DFT results

| formula | space group | system | method | remark | effective mass of electrons [mₑ] |
|---|---|---|---|---|---|
| monoclinic YSc3Al2N6 | Pm | - | GGA-PBEsol | doubtful | 0.51 |
| triclinic CaMg3Nb2N6 | P1 | - | r²SCAN | - | 0.65 |
| hexagonal PbAt2 | P6_3mc | - | LDA | - | 0.19 |
| Mo2SSe2Te | Cm | sheet, 2 layers | HISS | doubtful | 0.53 |